DFT results

According to r²SCAN, an O atom (bonded to 2 Ga and 2 Zn; to 1 In, 2 Ga and 2 Zn without the defect; 2.69 Å from the defect) at an O vacancy holding one H (charge -1; as H on metal; the missing O was bonded to 1 In and 3 Ga; nearest metals Ga at 2.0 Å, Ga at 2.2 Å, Ga at 2.5 Å, In at 2.5 Å and In at 2.9 Å) in a-InGaZnO$_4$ (remark: not checked against measurements; a learned potential made the glass; metals trap two of the electrons, and in HSE06 such forms are almost never as stable as charge +1; without the cell's charged background, about 0.2 eV higher per unit of positive charge; with the core hole its sign may differ) has an initial-state O 1s binding energy relative to the average for oxygen in the defect-free film of -0.05 eV and an O 1s binding energy shift in the initial-state approximation, relative to the same atom without the defect of 0.04 eV.

According to r²SCAN, an O atom (neighbours Ga at 1.83 Å (which has 4 O), Ga at 1.86 Å (5 O), Zn at 2.24 Å (4 O)) in amorphous indium gallium zinc oxide with an atomic ratio of In:Ga:Zn = 2:3:1 (defect-free, quenched sample 2) (remark: not checked against measurements; a learned potential made the glass) has an initial-state O 1s binding energy relative to the average for oxygen in the defect-free film of -0.56 eV.

According to r²SCAN, an O atom (bonded to 4 In; 3.37 Å from the defect) at an O vacancy holding one H (charge -1; as H on metal; the missing O was bonded to 4 In; nearest metals In at 2.2 Å, In at 2.4 Å, In at 2.5 Å, In at 2.6 Å and In at 2.6 Å) in amorphous indium gallium zinc oxide with an atomic ratio of In:Ga:Zn = 10:1:1 (remark: not checked against measurements; a learned potential made the glass; it may ionize in a larger cell; metals trap two of the electrons, and in HSE06 such forms are almost never as stable as charge +1; without the cell's charged background, about 0.2 eV higher per unit of positive charge; with the core hole its sign may differ) has an initial-state O 1s binding energy relative to the average for oxygen in the defect-free film of 0.10 eV and an O 1s binding energy shift in the initial-state approximation, relative to the same atom without the defect of 0.06 eV.

At the r²SCAN level, an O atom (bonded to 2 In and 2 Zn; 3.20 Å from the defect) at interstitial H (charge -1; as a hydroxyl; nearest metals Zn at 2.4 Å, Ga at 2.4 Å, Zn at 2.6 Å, Ga at 2.9 Å and Zn at 3.2 Å) in amorphous indium gallium zinc oxide with an atomic ratio of In:Ga:Zn = 1:3:6 (remark: not checked against measurements; a learned potential made the glass; it may ionize in a larger cell; metals trap two of the electrons, and in HSE06 such forms are almost never as stable as charge +1; without the cell's charged background, about 0.2 eV higher per unit of positive charge; with the core hole its sign may differ) shows an initial-state O 1s binding energy relative to the average for oxygen in the defect-free film of -0.27 eV and an O 1s binding energy shift in the initial-state approximation, relative to the same atom without the defect of -0.15 eV.

According to r²SCAN, an O atom (bonded to 2 In and 1 Ga; 3.51 Å from the defect) at an O vacancy holding two H (charge +2; as one H on metal and a hydroxyl; the missing O was bonded to 2 In, 1 Ga and 1 Zn; nearest metals In at 1.6 Å, Ga at 2.4 Å, In at 2.5 Å, Zn at 2.8 Å and In at 3.7 Å) in amorphous indium gallium zinc oxide with an atomic ratio of In:Ga:Zn = 4:1:1 (remark: not checked against measurements; a learned potential made the glass; without the cell's charged background, about 0.2 eV higher per unit of positive charge; with the core hole its sign may differ) has an initial-state O 1s binding energy relative to the average for oxygen in the defect-free film of 0.01 eV and an O 1s binding energy shift in the initial-state approximation, relative to the same atom without the defect of -0.30 eV.

According to r²SCAN, an O atom (bonded to 3 In and 1 Ga; 3.55 Å from the defect) at interstitial H (charge -1; as H on metal; nearest metals In at 1.7 Å, In at 2.1 Å, Zn at 2.9 Å, Ga at 3.0 Å and In at 3.1 Å) in amorphous indium gallium zinc oxide with an atomic ratio of In:Ga:Zn = 4:2:3 (remark: not checked against measurements; a learned potential made the glass; usually not the lowest form at this charge; without the cell's charged background, about 0.2 eV higher per unit of positive charge; with the core hole its sign may differ) has an initial-state O 1s binding energy relative to the average for oxygen in the defect-free film of 0.35 eV and an O 1s binding energy shift in the initial-state approximation, relative to the same atom without the defect of -0.14 eV.

At the r²SCAN level, an O atom (bonded to 3 Ga; 1.63 Å from the defect) at interstitial H (charge -1; as a hydroxyl; nearest metals Ga at 2.4 Å, Zn at 2.4 Å, Ga at 2.7 Å, Ga at 2.9 Å and Ga at 2.9 Å) in a-Ga-Zn-O (cation ratio Ga:Zn = 2:1) (remark: not checked against measurements; a learned potential made the glass; metals trap two of the electrons, and in HSE06 such forms are almost never as stable as charge +1; includes a lasting rearrangement of the glass; without the cell's charged background, about 0.2 eV higher per unit of positive charge; with the core hole its sign may differ) shows an initial-state O 1s binding energy relative to the average for oxygen in the defect-free film of 0.10 eV and an O 1s binding energy shift in the initial-state approximation, relative to the same atom without the defect of 0.00 eV.

According to r²SCAN, an O atom (bonded to 3 In; 3.35 Å from the defect) at an O vacancy (charge +2; the missing O was bonded to 3 In and 1 Zn; nearest metals In at 2.1 Å, In at 2.2 Å, Zn at 2.3 Å, In at 2.7 Å and Zn at 3.2 Å) in amorphous In-Zn oxide (In:Zn = 2:1) (remark: not checked against measurements; a learned potential made the glass; includes a lasting rearrangement of the glass; without the cell's charged background, about 0.2 eV higher per unit of positive charge; with the core hole its sign may differ) has an initial-state O 1s binding energy relative to the average for oxygen in the defect-free film of -0.17 eV and an O 1s binding energy shift in the initial-state approximation, relative to the same atom without the defect of 0.07 eV.

At the r²SCAN level, an O atom (bonded to 1 In and 2 Ga; 2.15 Å from the defect) at interstitial H (charge -1; as a hydroxyl; nearest metals Ga at 2.4 Å, Ga at 2.4 Å, Ga at 2.5 Å, In at 2.7 Å and In at 2.9 Å) in amorphous indium gallium zinc oxide with an atomic ratio of In:Ga:Zn = 1:4:1 (remark: not checked against measurements; a learned potential made the glass; metals trap two of the electrons, and in HSE06 such forms are almost never as stable as charge +1; includes a lasting rearrangement of the glass; without the cell's charged background, about 0.2 eV higher per unit of positive charge; with the core hole its sign may differ) shows an initial-state O 1s binding energy relative to the average for oxygen in the defect-free film of 0.29 eV and an O 1s binding energy shift in the initial-state approximation, relative to the same atom without the defect of -0.17 eV.

According to r²SCAN, an O atom (bonded to 2 In and 1 Ga; to 2 In and 2 Ga without the defect; 2.84 Å from the defect) at an O vacancy holding two H (charge 0; as two H on metals; the missing O was bonded to 1 In and 2 Ga; nearest metals Ga at 1.9 Å, In at 2.4 Å, In at 3.1 Å, Ga at 3.3 Å and Ga at 3.4 Å) in a-In-Ga-O (cation ratio In:Ga = 1:2) (remark: not checked against measurements; a learned potential made the glass; includes a lasting rearrangement of the glass; with the core hole its sign may differ) has an initial-state O 1s binding energy relative to the average for oxygen in the defect-free film of -0.25 eV and an O 1s binding energy shift in the initial-state approximation, relative to the same atom without the defect of -0.26 eV.

At the r²SCAN level, an O atom (bonded to 2 Ga and 1 Zn; to 1 In, 1 Ga and 1 Zn without the defect; 1.57 Å from the defect) at an O vacancy (charge +2; the missing O was bonded to 1 In, 2 Ga and 1 Zn; nearest metals Ga at 2.1 Å, Ga at 2.2 Å, In at 2.7 Å, Ga at 3.0 Å and Zn at 3.1 Å) in amorphous indium gallium zinc oxide with an atomic ratio of In:Ga:Zn = 2:1:1 (remark: not checked against measurements; a learned potential made the glass; includes a lasting rearrangement of the glass; without the cell's charged background, about 0.2 eV higher per unit of positive charge; with the core hole its sign may differ) shows an initial-state O 1s binding energy relative to the average for oxygen in the defect-free film of 0.15 eV and an O 1s binding energy shift in the initial-state approximation, relative to the same atom without the defect of 0.01 eV.

At the r²SCAN level, an O atom (bonded to 2 Ga and 1 Zn; 2.28 Å from the defect) at interstitial H (charge -1; as a hydroxyl; nearest metals Zn at 2.5 Å, In at 2.6 Å, Zn at 2.6 Å, Zn at 2.9 Å and Zn at 3.0 Å) in amorphous indium gallium zinc oxide with an atomic ratio of In:Ga:Zn = 1:1:2 (remark: not checked against measurements; a learned potential made the glass; it may ionize in a larger cell; metals trap two of the electrons, and in HSE06 such forms are almost never as stable as charge +1; includes a lasting rearrangement of the glass; without the cell's charged background, about 0.2 eV higher per unit of positive charge; with the core hole its sign may differ) shows an initial-state O 1s binding energy relative to the average for oxygen in the defect-free film of 0.25 eV and an O 1s binding energy shift in the initial-state approximation, relative to the same atom without the defect of 0.12 eV.

At the r²SCAN level, an O atom (bonded to 1 In and 3 Zn; 3.82 Å from the defect) at an O vacancy holding two H (charge +2; as one H on metal and a hydroxyl; the missing O was bonded to 3 In and 1 Zn; nearest metals Zn at 2.1 Å, In at 2.1 Å, In at 2.2 Å, In at 2.7 Å and Zn at 2.8 Å) in a-In-Zn-O (cation ratio In:Zn = 1:3) (remark: not checked against measurements; a learned potential made the glass; without the cell's charged background, about 0.2 eV higher per unit of positive charge; with the core hole its sign may differ) shows an initial-state O 1s binding energy relative to the average for oxygen in the defect-free film of 0.26 eV and an O 1s binding energy shift in the initial-state approximation, relative to the same atom without the defect of 0.07 eV.

According to r²SCAN, an O atom (bonded to 1 In, 1 Ga and 1 Zn; 3.66 Å from the defect) at interstitial H (charge -1; as H on metal; nearest metals Zn at 1.8 Å, In at 1.9 Å, Ga at 2.7 Å, In at 3.2 Å and Ga at 3.2 Å) in amorphous indium gallium zinc oxide with an atomic ratio of In:Ga:Zn = 1:3:2 (remark: not checked against measurements; a learned potential made the glass; usually not the lowest form at this charge; without the cell's charged background, about 0.2 eV higher per unit of positive charge; with the core hole its sign may differ) has an initial-state O 1s binding energy relative to the average for oxygen in the defect-free film of -0.35 eV and an O 1s binding energy shift in the initial-state approximation, relative to the same atom without the defect of 0.16 eV.